First-principles data

With r2SCAN ΔSCF on HSE06 geometries, we obtain for an O atom (bonded to 3 Zr at 2.08 to 2.25 Å; 5.2 Å from the defect's centre; 4.4 Å into the amorphous ZrO2 from the interface) at an O vacancy (charge +2; 1.7 Å into the amorphous ZrO2 from the interface) in a stack of a-ZrO2-coated a-Al2O3 (remark: atoms' shifts narrowly missed their lab check; one small model of the interface; includes a wider rearrangement of the stack) a change in the same atom's O 1s binding energy on introducing the defect of 0.81 eV.

With r2SCAN ΔSCF, we obtain for an O interstitial adjacent to an O interstitial in HfZrO4 in Pc (polar orthorhombic phase, Hf and Zr in alternate (001) planes, charge +2, on the O site with 2 Hf at 2.04 to 2.13 Å and 1 Zr at 2.17 Å and the O site with 2 Zr at 2.04 to 2.16 Å and 1 Hf at 2.13 Å, atom: O with 1 O at 1.47 Å, 1 Hf at 2.04 Å and 1 Zr at 2.19 Å, part of the defect) (remark: such values missed their lab check) an O 1s BE shift referenced to the mean over O sites in the pristine host of 2.70 eV, an initial-state contribution to the O 1s core-level shift relative to the average over O sites in the perfect crystal of 2.60 eV and a final-state relaxation contribution to the O 1s BE shift from the perfect-lattice O site average of 0.10 eV.

With r2SCAN ΔSCF, we obtain for an O atom (neighbours Ga at 1.84 Å (which has 4 O), Zn at 1.99 Å (4 O), Zn at 2.02 Å (4 O)) in non-crystalline In–Ga–Zn oxide with [In]:[Ga]:[Zn] = 1:1:4 (quenched sample no. 1, free of defects) (remark: not checked against measurements; a learned potential made the glass) an E_B(O 1s) − ⟨E_B(O 1s, defect-free film)⟩ of -0.31 eV.

Calculations on an O atom (neighbours Ga at 1.85 Å (which has 4 O), Ga at 1.85 Å (3 O), In at 2.25 Å (6 O), In at 2.47 Å (6 O); 2.79 Å from the defect) at an O vacancy holding two H (charge 0; as two H on metals; the missing O was bonded to 2 Ga and 1 Zn; nearest metals Ga at 1.9 Å, Zn at 2.1 Å, Ga at 2.2 Å, In at 3.4 Å and Ga at 3.7 Å) in amorphous InGaZnO4 with a low mass density of 5.24 g cm⁻³ with HSE06 ΔSCF on r2SCAN geometries (remark: not checked against measurements; a learned potential made the glass) yield an E_B(O 1s) − ⟨E_B(O 1s, defect-free film)⟩ of 0.13 eV.

Calculations on an O atom (of a hydroxyl; neighbours Zn at 2.04 Å (which has 5 O), Zn at 2.10 Å (4 O), In at 2.32 Å (6 O); H at 0.970 Å; 0.97 Å from the defect) at interstitial H (charge +1; as a hydroxyl; nearest metals Zn at 2.4 Å, Zn at 2.4 Å, Zn at 2.4 Å, In at 2.5 Å and In at 2.7 Å) in amorphous In-Zn mixed oxide with a molar In-to-Zn ratio of 1:3 with r2SCAN ΔSCF (remark: a learned potential made the glass; without the cell's charged background, about 0.2 eV higher per unit of positive charge) yield an E_B(O 1s) − ⟨E_B(O 1s, defect-free film)⟩ of 1.49 eV.

With HSE06 ΔSCF, we obtain for an O atom (bonded to 3 Hf at 2.02 to 2.29 Å; 2.1 Å from the defect's centre; 5.6 Å into the amorphous HfO2 from the interface) at an O vacancy (charge +2; 5.8 Å into the amorphous HfO2 from the interface) in a stack of a-HfO2-coated a-InGa3Zn2O8 (remark: atoms' shifts narrowly missed their lab check; one small model of the interface; includes this model's interface dipole) an O 1s core-electron binding energy shift (ΔCEBE), zeroed at the interior average of the amorphous InGa3Zn2O8 film without the defect of -0.37 eV.

With HSE06 ΔSCF, we obtain for an O atom (bonded to 1 H at 1.00 Å, 1 Ga at 1.87 Å and 1 Zn at 1.97 Å; bonded to the added H; 2.5 Å into the amorphous In3GaZn2O8 from the interface) at an O vacancy with added 2 H (charge +4; 0.3 Å into the amorphous In3GaZn2O8 from the interface) in a stack of a-Al2O3-coated a-In3GaZn2O8 (remark: atoms' shifts narrowly missed their lab check; one small model of the interface; includes a wider rearrangement of the stack; the passivant doesn't stay bonded at the defect; a lower structure may be missing) a change in the same atom's O 1s binding energy on introducing the defect of 2.02 eV.

Calculations on an O atom (bonded to 2 Si at 1.62 to 1.68 Å with an angle of 118°; 3.7 Å from the defect's centre; 0.5 Å into the Si from the interface) at a Si dangling bond (backed by three Si, a centre of the Pb family) with added F (charge 0; 0.5 Å into the Si from the interface) in a stack of model 3 of the SiO2/Si(001) interface with HSE06 ΔSCF (remark: atoms' shifts narrowly missed their lab check; one small model of the interface) yield a change in the same atom's O 1s binding energy on introducing the defect of -0.05 eV.

Calculations on a H interstitial adjacent to C incorporated on the O sublattice in monoclinic Ga2O3 (charge +1, on the O site with 3 Ga at 1.84 to 1.94 Å, atom: O with 1 H at 1.05 Å, 3 Ga at 1.91 to 2.13 Å and 1 O at 2.48 Å, 1.0 Å from the defect) with HSE06 ΔSCF on r2SCAN geometries (remark: such values missed their lab check) yield an O 1s XPS chemical shift vs. the equivalent site in the defect-free crystal of 1.83 eV and an O 1s BE shift referenced to the mean over O sites in the pristine host of 1.96 eV.

With HSE06 ΔSCF, we obtain for an O atom (bonded to 3 Hf at 2.02 to 2.35 Å; 5.9 Å into the amorphous HfO2 from the interface) in a stack of HfO2 on Ge(001) (remark: atoms' shifts narrowly missed their lab check; one small model of the interface) a ΔE_B(O 1s) referenced to the average line position inside the a-HfO2 layer of -0.38 eV.

Calculations on an O atom (in OH; bonded to H, and to Si of the surface) of reacted CF3COOH (split into OH (on Si) and C2F3O (on Ni and Si)) on bare NiSi(010), in the setting Pnma, whose b is the shortest axis (coverage 0.89 per nm²) with r2SCAN ΔSCF on r2SCAN+rVV10 geometries (remark: not checked against measurements; the thin slab distorts; the surface is metastable, as it has a lower form; other products may be lower) yield an O 1s CLS with the bare substrate's work function added, vs. gaseous CF3COOH (O site bonded to H and C) of -5.38 eV, an initial-state part of the O 1s shift (relative to O bonded to H and C in gaseous CF3COOH, after adding the adsorbate-free surface's work function) of -2.19 eV and a final-state (screening) part of the O 1s shift (relative to O bonded to H and C in gaseous CF3COOH, after adding the adsorbate-free surface's work function) of -3.19 eV.

With LAK ΔSCF on r2SCAN geometries, we obtain for an O atom (neighbours Ga at 1.84 Å (which has 4 O), In at 2.04 Å (6 O), In at 2.13 Å (6 O); 2.95 Å from the defect) at an O vacancy holding one H (charge +1; as H on metal; the missing O was bonded to 1 In and 2 Ga; nearest metals Ga at 1.8 Å, In at 2.2 Å, Ga at 2.9 Å, Ga at 3.4 Å and Ga at 3.6 Å) in non-crystalline In–Ga–Zn oxide with [In]:[Ga]:[Zn] = 2:3:1 (remark: not checked against measurements; a learned potential made the glass; includes a lasting rearrangement of the glass; without the cell's charged background, about 0.2 eV higher per unit of positive charge) an E_B(O 1s) − ⟨E_B(O 1s, defect-free film)⟩ of -0.30 eV.

Calculations on an O atom (bonded to Mo; accepting an H bond from O) of intact adsorbed MoO2Cl2 on OH-terminated amorphous HfO2 (6.7 OH nm⁻²) (coverage 0.84 × 10¹⁴ cm⁻²) with r2SCAN ΔSCF on r2SCAN+rVV10 geometries (remark: not checked against measurements; one small patch, and a learned potential made the glass; less sure, as electrons probably drifted into a level that the hole pulls down) yield an O 1s BE shift (reference: O attached to Mo in MoO2Cl2 vapor) of -2.74 eV and a final-state effect on the O 1s core-electron binding energy shift from O bonded to Mo in gaseous MoO2Cl2 of -1.54 eV.

With PBEsol ΔSCF on r2SCAN geometries, we obtain for an O atom (bonded to 1 Si at 1.61 Å and 1 Ta at 2.02 Å with an angle of 132°; 2.1 Å into the amorphous SiO2 from the electrode's outer plane) in a stack of amorphous SiO2 between TaN(001) electrodes with 4.0 more O per nm² (remark: atoms' shifts narrowly missed their lab check; one small model of the interface; the shift's zero is unsure by a few tenths of an eV) an O 1s core-level shift with respect to the mean binding energy in a-SiO2 3–5.5 Å from the metal of -1.49 eV, an initial-state part of the O 1s XPS chemical shift, measured from the mean peak position 3–5.5 Å away from the metal in the amorphous SiO2 of -0.27 eV and a final-state term of ΔE_B(O 1s) relative to the mean line 3–5.5 Å from the metal in a-SiO2 of -1.22 eV.

With PBEsol ΔSCF on HSE06 geometries, we obtain for an O atom (bonded to 1 Si at 1.61 Å and 1 Al at 1.70 Å with an angle of 147°; 0.8 Å into the amorphous SiO2 from the SiO2/HfO2 interface nearest the channel's upper face) in a stack of HfO2/SiO2 doped with Al on (001)-oriented Si (remark: atoms' shifts narrowly missed their lab check; one small model of the interface) an O 1s CLS (ref. mean BE inside a-SiO2 on the upper channel surface) of -0.49 eV, an initial-state component of the O 1s binding-energy shift, referenced to the average peak position inside the a-SiO2 on the channel's top surface of -0.30 eV and a core-hole screening component of the oxygen 1s XPS shift from the mean peak position inside the amorphous SiO2 covering the channel's top face of -0.19 eV.

With r2SCAN ΔSCF, we obtain for an O atom (of a hydroxyl; neighbours Ga at 1.85 Å (which has 4 O), Zn at 2.00 Å (3 O); H at 0.983 Å; 0.98 Å from the defect) at interstitial H (charge -1; as a hydroxyl; nearest metals Ga at 2.5 Å, Zn at 2.5 Å, Ga at 2.6 Å, In at 3.0 Å and Zn at 3.4 Å) in non-crystalline In–Ga–Zn oxide with [In]:[Ga]:[Zn] = 1:3:2 (remark: a learned potential made the glass; metals trap two of the electrons, and in HSE06 such forms are almost never as stable as charge +1; without the cell's charged background, about 0.2 eV higher per unit of positive charge) an E_B(O 1s) − ⟨E_B(O 1s, defect-free film)⟩ of 0.83 eV.

Calculations on an O atom (bonded to 4 Hf at 2.09 to 2.71 Å; 2.7 Å from the defect's centre; 3.4 Å into the amorphous HfO2 from the interface) at an O dangling bond (backed by one Hf) (charge -1; 2.0 Å into the amorphous HfO2 from the interface) in a stack of amorphous HfO2 film on a monolayer of MoS2 with PBEsol ΔSCF on HSE06+D3(BJ) geometries (remark: atoms' shifts narrowly missed their lab check; one small model of the interface) yield an O 1s core-electron binding energy shift (ΔCEBE), zeroed at the interior average of the amorphous HfO2 film without the defect of -0.53 eV, an initial-state part of ΔE_B(O 1s) w.r.t. the mean E_B of interior sites in amorphous HfO2 with the defect absent of -0.45 eV and a ΔBE(O 1s), final-state component, w.r.t. avg. BE inside defect-free a-HfO2 of -0.08 eV.

With HSE06 ΔSCF, we obtain for an O atom (bonded to 3 Hf at 2.09 to 2.22 Å and 1 Zn at 2.17 Å; 1.5 Å into the amorphous HfO2 from the interface) in a stack of a-HfO2-coated a-InGaZnO4 (remark: atoms' shifts narrowly missed their lab check; one small model of the interface; the band offset between the layers probably has the wrong sign) a ΔE_B(O 1s) referenced to the average line position inside the a-InGaZnO4 layer of -0.31 eV.

Calculations on an O atom (bonded to 5 Ti at 2.06 to 2.27 Å; 0.1 Å from the defect's centre; in the electrode's outer plane) at an N vacancy (in the electrode's outer plane) in a stack of a-Al2O3 between two TiN(001) contacts (5.2 extra O/nm²) with PBEsol ΔSCF on r2SCAN geometries (remark: atoms' shifts narrowly missed their lab check; one small model of the interface; the stack has a lower, rebuilt form; includes a wider rearrangement of the stack; atoms move off their sites) yield a change in the same atom's O 1s binding energy on introducing the defect of 0.59 eV, a contribution of initial-state effects to the oxygen 1s XPS shift compared with the same atom without the defect of 1.16 eV and a screening part of the defect-induced O 1s core-level shift (same atom, with vs. without the defect) of -0.57 eV.

Calculations on an O atom (bonded to 1 Si at 1.69 Å and 2 Al at 1.76 to 1.91 Å; 2.5 Å from the defect's centre; 1.0 Å into the amorphous Al2O3 from the interface) at an O vacancy with added H (charge +1; 0.3 Å into the amorphous Al2O3 from the interface) in a stack of a-Al2O3-coated a-SiO2 with HSE06 ΔSCF (remark: atoms' shifts narrowly missed their lab check; one small model of the interface; includes a wider rearrangement of the stack) yield an O 1s core-electron binding energy shift (ΔCEBE), zeroed at the interior average of the amorphous Al2O3 film without the defect of 1.62 eV.

Calculations on an O atom (in a molecule with no bond to the surface; bonded to H and O; accepting an H bond from O, donating an H bond to O) of intact adsorbed H2O2 on silanol-terminated SiO2 (α-cristobalite, (101) face) with 4.9 single ≡Si–OH sites per nm² (coverage 0.61 × 10¹⁴ cm⁻²) with HSE06 ΔSCF on r2SCAN+rVV10 geometries (remark: not checked against measurements; less sure, as electrons probably drifted into a level that the hole pulls down) yield a shift in oxygen 1s binding energy from that of oxygen bonded to hydrogen and oxygen in H2O2 vapor of -0.48 eV.

With LAK ΔSCF on r2SCAN geometries, we obtain for an O atom (neighbours Ga at 1.82 Å (which has 4 O), Zn at 1.95 Å (4 O), Zn at 1.99 Å (4 O); 2.77 Å from the defect) at an O vacancy (charge +2; the missing O was bonded to 1 In, 2 Ga and 1 Zn; nearest metals Zn at 2.3 Å, In at 2.6 Å, Ga at 2.8 Å, Ga at 2.9 Å and Ga at 3.1 Å) in non-crystalline In–Ga–Zn oxide with [In]:[Ga]:[Zn] = 1:3:6 (remark: not checked against measurements; a learned potential made the glass; without the cell's charged background, about 0.2 eV higher per unit of positive charge) an E_B(O 1s) − ⟨E_B(O 1s, defect-free film)⟩ of 0.17 eV.

Calculations on C incorporated on the O sublattice in rutile SnO2 (charge +4, atom: O with 1 C at 1.43 Å and 2 Sn at 2.10 to 2.29 Å, 1.4 Å from the defect) with PBEsol ΔSCF on r2SCAN geometries (remark: such values missed their lab check; metastable, as the same atoms form a lower defect; a lower, rearranged state exists) yield an O 1s core-level shift relative to the perfect crystal of 3.17 eV.

With HSE06 ΔSCF, we obtain for an O atom (bonded to 2 Si at 1.65 to 1.66 Å with an angle of 121°; 2.8 Å from the defect's centre; 1.0 Å into the amorphous SiO2 from the interface at the Si face (0001) of 4H-SiC) at an O dangling bond (backed by one Si) with F in place of the O (charge 0; 3.3 Å into the amorphous SiO2 from the interface at the Si face (0001) of 4H-SiC) in a stack of 4H-SiC/SiO2 heterostructure formed on the polar faces (remark: atoms' shifts narrowly missed their lab check; one small model of the interface) an O 1s core-electron binding energy shift (ΔCEBE), zeroed at the interior average of the amorphous SiO2 film without the defect of -0.81 eV.

Calculations on a surface O atom (bonded to H and 2 La, and to Zr of the adsorbate; donating an H bond to O; 0.1 Å above the adsorbate-free surface's top heavy atom) beside the adsorbed product of the step O-H* + ZrCp(NMe2)3 → O-Zr(C5H5)(NMe2)2* + HNMe2 on hydroxylated hexagonal La2O3(0001) (10.0 OH/nm²) (coverage 0.83 × 10¹⁴ cm⁻²) with HSE06 ΔSCF on r2SCAN+rVV10 geometries (remark: its lab check passed, but had no case like this; one of several forms of this termination; the surface is metastable, as it has a lower form; the substrate's O line converged slowly; the product may have lower forms; a little less sure, as it converged slowly) yield an O 1s CLS relative to the substrate component of 2.56 eV.

Calculations on a Ta interstitial in alpha-Al2O3 (charge +3, atom: O with 2 Al at 1.80 to 1.82 Å and 1 Ta at 1.90 Å, 1.9 Å from the defect) with HSE06 ΔSCF on r2SCAN geometries (remark: such values missed their lab check) yield an O 1s core-level shift relative to the perfect crystal of 0.92 eV.

With PBEsol ΔSCF on r2SCAN geometries, we obtain for an O atom (bonded to 2 Si at 1.62 to 1.71 Å with an angle of 96°; 2.5 Å from the defect's centre; 3.8 Å into the amorphous SiO2 from the electrode's outer plane) at interstitial H (2.0 Å into the amorphous SiO2 from the electrode's outer plane) in a stack of a-SiO2 between two TiN(001) contacts (1.7 extra O/nm²) (remark: atoms' shifts narrowly missed their lab check; one small model of the interface) a change in the same atom's O 1s binding energy on introducing the defect of -1.12 eV, a contribution of initial-state effects to the oxygen 1s XPS shift compared with the same atom without the defect of -1.13 eV and a screening part of the defect-induced O 1s core-level shift (same atom, with vs. without the defect) of 0.01 eV.

With r2SCAN ΔSCF on r2SCAN+rVV10 geometries, we obtain for an O atom (in OH; bonded to H, and to Si of the surface; donating an H bond to N) of reacted H2O (split into OH (on Si) and H (on N)) on bare β-Si3N4(0001) (coverage 0.67 per nm²) (remark: not checked against measurements; the surface is metastable, as it has a lower form; other products may be lower) a ΔBE(O 1s) vs. gas-phase H2O (reference O bonded to 2 H) of -2.86 eV, an initial-state term of ΔE_B(O 1s) relative to O attached to 2 H in H2O gas of -0.12 eV and an O 1s final-state shift (screening part only) vs. O bonded to 2 H in H2O(g) of -2.74 eV.

With r2SCAN ΔSCF, we obtain for an O atom (neighbours Ga at 1.88 Å (which has 4 O), Zn at 2.07 Å (4 O), In at 2.25 Å (6 O), In at 2.37 Å (5 O); 2.31 Å from the defect) at an O vacancy (charge +2; the missing O was bonded to 2 In and 1 Zn; nearest metals In at 2.1 Å, In at 2.4 Å, Zn at 2.7 Å, Ga at 3.1 Å and Zn at 3.4 Å) in non-crystalline In–Ga–Zn oxide with [In]:[Ga]:[Zn] = 2:1:2 (remark: not checked against measurements; a learned potential made the glass; without the cell's charged background, about 0.2 eV higher per unit of positive charge) an E_B(O 1s) − ⟨E_B(O 1s, defect-free film)⟩ of 0.55 eV.

Calculations on an O atom (bonded to 2 Al at 1.67 to 1.68 Å with an angle of 150°; 3.3 Å into the amorphous Al2SiO5 from the interface at the Ga face (0001) of GaN) in a stack of GaN(0001) with an overlayer of Al2SiO5 with PBEsol ΔSCF on HSE06 geometries (remark: atoms' shifts narrowly missed their lab check; one small model of the interface) yield a ΔE_B(O 1s) referenced to the average line position inside the a-Al2SiO5 layer of -1.57 eV, an O 1s binding-energy shift in the initial-state approximation, referenced to the mean line inside the amorphous Al2SiO5 layer of -1.30 eV and a final-state contribution to the O 1s core-level shift relative to the mean line inside the amorphous Al2SiO5 of -0.27 eV.

Calculations on a H interstitial adjacent to an O vacancy defect in hexagonal GeO2 (charge +1, atom: O with 1 H at 1.01 Å and 2 Ge at 1.87 to 1.95 Å, 1.0 Å from the defect) with HSE06 ΔSCF on r2SCAN geometries (remark: such values missed their lab check) yield an O 1s core-level shift relative to the perfect crystal of 2.59 eV.

Calculations on an O interstitial adjacent to a H interstitial in baddeleyite (ZrO2) (charge +1, on the O site with 3 Zr at 2.05 to 2.16 Å, atom: O with 1 H at 0.98 Å, 3 Zr at 2.20 to 2.31 Å and 2 O at 2.54 to 2.57 Å, 1.0 Å from the defect) with r2SCAN ΔSCF (remark: such values missed their lab check) yield an O 1s XPS chemical shift vs. the equivalent site in the defect-free crystal of 2.25 eV, an O 1s BE shift referenced to the mean over O sites in the pristine host of 2.03 eV, an O 1s BE shift due to initial-state effects, relative to the same lattice site in the pristine bulk of 1.51 eV and a core-hole screening component of the oxygen 1s XPS chemical shift vs. the same crystallographic site in the defect-free crystal of 0.74 eV.